First-principles data

Crystal, Space group, Case, Theory, Remark, Result
Al6PAs5, Cm, "neutral Al-on-As antisite (site 2 of 3), 36-atom cell", rSCAN, doubtful, total spin moment m_s of the cell 1.999 μ_B
PbN3Br, Pnma, "substitutional C on the N site (site 3 of 3), 1 out of 24", r2SCAN+rVV10, -, total spin moment m_s of the cell 1 μ_B; maximum local spin moment 0.262 μ_B
Sb4Te3, R-3m, "V substituting for Sb (6-fold site), 1 in 16", SCAN+rVV10, "doubtful: the moment doesn't fit the electron count, so bands are partly filled on this k-mesh", total spin moment m_s of the cell 2.667 μ_B; maximum local spin moment 2.505 μ_B
In5Ga2P2As5, Cm, "Pb substituting for In (site 1 of 5), 1 in 20", HSE06, doubtful, total spin moment m_s of the cell 0.000 μ_B; maximum local spin moment 0.000 μ_B
FeC6N6H8O2, C2/m, "substitutional S on the N site (next to 2 C), 1 out of 12", vdW-DF2, -, total spin moment m_s of the cell 9 μ_B; maximum local spin moment 3.736 μ_B
Ti4SnTe8, R-3m, "neutral N interstitial defect, 26-site supercell", r2SCAN+D3(BJ), "doubtful: the moment doesn't fit the electron count, so bands are partly filled on this k-mesh", total spin moment m_s of the cell 0.777 μ_B; maximum local spin moment 0.569 μ_B
Al3PAsSb, P1, "neutral P vacancy (site 1 of 2), 48-site supercell", LDA, doubtful, total spin moment m_s of the cell 0.486 μ_B; maximum local spin moment 0.047 μ_B
rhombohedral GeTe, -, "substitutional Fe on the Ge site, 12.5% Fe-doped", LDA+U+SOC, -, total spin moment m_s of the cell 4.001 μ_B; maximum local spin moment 3.601 μ_B; maximum absolute m_orb over all atomic sites 0.472 μ_B
W2Fe3Al2, R3m, "Co substituting for Fe (site 3 of 3), 1 in 12", optB86b-vdW, "doubtful: the moment doesn't fit the electron count, so bands are partly filled on this k-mesh", total spin moment m_s of the cell 0.781 μ_B; maximum local spin moment 0.530 μ_B
LaMnF5, C2/c, "substitutional Fe on the Mn site, 1 out of 4", mBEEF, not the ground state, total spin moment m_s of the cell 19 μ_B; maximum local spin moment 4.650 μ_B
clinopyroxene MgGeO3, C2/c, "Ni substituting for Mg (site 1 of 2), 1 in 8", PBEsol+SOC, -, total spin moment m_s of the cell 1.998 μ_B; maximum local spin moment 1.563 μ_B; maximum absolute m_orb over all atomic sites 0.137 μ_B
Hg2Mo2O7, P-1, "substitutional Ag on the Hg site (site 2 of 2), 1 out of 8", rMS-RPBEl, -, total spin moment m_s of the cell 1 μ_B; maximum local spin moment 0.219 μ_B
double perovskite Cs2NaLaCl6, -, "neutral Cl self-interstitial, 30-site supercell", HSE06, -, total spin moment m_s of the cell 1 μ_B
Ag2GeS3, Cm, "substitutional Be on the Ge site, 1 out of 6", r²SCAN, doubtful, total spin moment m_s of the cell 0.434 μ_B; maximum local spin moment 0.051 μ_B
SrPtO3, Cmcm, "neutral Pt vacancy, 30-site supercell", LDA, "doubtful: the moment doesn't fit the electron count, so bands are partly filled on this k-mesh", total spin moment m_s of the cell 1.827 μ_B; maximum local spin moment 0.292 μ_B
Ba3SrNb2O9, P-3m1, "substitutional Sn on the Nb site, 1 out of 4", r²SCAN, -, total spin moment m_s of the cell 1 μ_B; maximum local spin moment 0.315 μ_B